gallium(III) nitride (GaN) (P6₃mc, hexagonal), wurtzite structure, in shear on (11-20) along [0001], other stresses relaxed by DFT (r2SCAN) => normal strain ε_n across the shear plane at γ = 1.4% 0.0 %, normal strain ε_n across the shear plane at γ = 3.5% -0.1 %, normal strain ε_n across the shear plane at γ = 7% -0.2 %, normal strain ε_n across the shear plane at γ = 10.5% -0.5 %, normal strain ε_n across the shear plane at γ = 14% -0.9 %, normal strain ε_n across the shear plane at γ = 17.5% -1.4 %
silicon carbide (SiC) (F4̄3m, cubic), in shear on (111) along [11-2], other stresses relaxed by DFT (r2SCAN) => normal strain ε_n across the shear plane at γ = 21% -0.1 %, normal strain ε_n across the shear plane at γ = 24.5% -0.2 %, normal strain ε_n across the shear plane at γ = 28% -0.3 %, normal strain ε_n across the shear plane at γ = 31.5% -0.5 %, normal strain ε_n across the shear plane at γ = 35% -0.6 %, normal strain ε_n across the shear plane at γ = 38.5% -0.7 %
W (Im-3m), in shear on (112) along [-1-11], other stresses relaxed by DFT (r2SCAN) => normal strain ε_n across the shear plane at γ = 1.4% 0.0 %, normal strain ε_n across the shear plane at γ = 3.5% 0.0 %, normal strain ε_n across the shear plane at γ = 7% 0.2 %, normal strain ε_n across the shear plane at γ = 10.5% 0.5 %, normal strain ε_n across the shear plane at γ = 14% 0.9 %, normal strain ε_n across the shear plane at γ = 17.5% 1.5 %
silicon (Si) (Fd3̄m, cubic), ordered alloy with Ge substituting for 1 of 16 Si atoms, neutral Si15Ge cell of symmetry F-43m, in shear on (111) along [11-2], other stresses relaxed by DFT (r2SCAN) => normal strain ε_n across the shear plane at γ = 1.4% 0.0 %, normal strain ε_n across the shear plane at γ = 3.5% 0.0 %, normal strain ε_n across the shear plane at γ = 7% 0.1 %, normal strain ε_n across the shear plane at γ = 10.5% 0.1 %, normal strain ε_n across the shear plane at γ = 14% 0.2 %, normal strain ε_n across the shear plane at γ = 17.5% 0.1 %